DFT results

Cl6Co3O8Pt4 (space group P-3) / r²SCAN+U+rVV10 / enthalpy of formation -0.8 eV per atom
Ba4Ni3O9 (space group P321) / r²SCANh / enthalpy of formation -2.1 eV per atom
SbSi3Te6 (space group P-31m) / HSE06+D3 / enthalpy of formation -0.1 eV per atom
GaGeSe (space group P63mc) / r²SCAN+D4 / enthalpy of formation -0.4 eV per atom
AsHSi (space group R3m) / HSE06+D3 / enthalpy of formation 0.0 eV per atom
Pr2ZnSn4 (space group Pnma) / r2SCAN / enthalpy of formation -0.6 eV per atom
GaLiPd (space group P3m1) / r2SCAN / enthalpy of formation -0.6 eV per atom
Sr2CuO2F2 (space group I4/mmm) / r²SCAN+U / enthalpy of formation -2.9 eV per atom